First-principles data

Within ωB97M-V//ωB97X-D3(BJ), the gas-phase dissociation Sb(SiMe3)Cl2⁻ → Sb(SiMe3)Cl⁻ + Cl (remark: not checked against measurements) is found to have an energy change on dissociation at 0 K of 3.35 eV.

interstitial Si near the interface of Si4O5N2 on Si(001) (1.6 Å into the Si from interface 1, bonded to 1 N + 1 O + 1 Si at charge +2, bonded to 2 Si at charge -1) was studied in HSE (remark: one site in one model; the defect moves or rebonds away from this site; this method missed its lab check), where its isotropic Si-29 hyperfine coupling constant of the atom with the largest spin density, charge state +1 equals -18.4 MHz.

Within RPBE//rev-vdW-DF2, adsorbed SiH3N(CH3)2 on the Co/Si-terminated (100) surface of CoSi at a cyclopentadienyl precoverage of 1.9 nm⁻² (surface cell area 1.56 nm²) (remark: the same calculation in rev-vdW-DF2 missed its lab check on clean surfaces; it may split as it lands) is found to have a chemisorption or physisorption energy (negative if bound) of -0.42 eV.

A Ga atom (neighbours O at 1.90, 1.90, 1.94 and 2.03 Å; H at 1.66 Å; nearest metal Ga at 2.82 Å; 1.66 Å from the defect) at an O vacancy holding one H (charge -1; as H on metal; the missing O was bonded to 2 Ga and 1 Zn; nearest metals Ga at 1.4 Å, Zn at 1.9 Å, Ga at 2.3 Å, Ga at 3.0 Å and Zn at 3.4 Å) in amorphous form of InGaZnO4 was studied in LAK ΔSCF on r2SCAN geometries (remark: not checked against measurements; a learned potential made the glass; it may ionize in a larger cell; metals trap two of the electrons, and in HSE06 such forms are almost never as stable as charge +1; without the cell's charged background, about 0.2 eV higher per unit of positive charge), where its Ga 2p core-level shift (CLS) from the mean Ga binding energy in the pristine film equals -0.20 eV.